Simulation summary

Calculations on KAsH₂ in No. 5 with r²SCAN+rVV10 yield an energy of formation of -0.30 eV/atom.